- Rb7NaSi8 in Pa-3: r2SCAN mean force-constant self-term for Rb 24 N/m, mean force-constant self-term for Na 48 N/m, mean force-constant self-term for Si 123 N/m
- CaCu3Ga2Sb2O12 in Pn-3: r2SCAN mean force-constant self-term for Ca 94 N/m, mean force-constant self-term for Cu 218 N/m, mean force-constant self-term for Ga 246 N/m, mean force-constant self-term for Sb 578 N/m, mean force-constant self-term for O 227 N/m
- wurtzite gallium nitride: r2SCAN mean force-constant self-term for Ga 303 N/m, mean force-constant self-term for N 310 N/m
- bismuth oxyfluoride in Pnma: r2SCAN+rVV10 mean force-constant self-term for Bi 203 N/m, mean force-constant self-term for O 155 N/m, mean force-constant self-term for F 49 N/m
- spinel ZnSc2S4: r2SCAN mean force-constant self-term for Zn 89 N/m, mean force-constant self-term for Sc 143 N/m, mean force-constant self-term for S 126 N/m
- MnFeF5 in C2/c: r2SCAN+U mean force-constant self-term for Mn 156 N/m, mean force-constant self-term for Fe 334 N/m, mean force-constant self-term for F 114 N/m
- La2P3N7 in C2/c: r2SCAN mean force-constant self-term for La 179 N/m, mean force-constant self-term for P 721 N/m, mean force-constant self-term for N 371 N/m
- AgCuF6 in R-3: r2SCAN mean force-constant self-term for Ag 358 N/m, mean force-constant self-term for Cu 376 N/m, mean force-constant self-term for F 120 N/m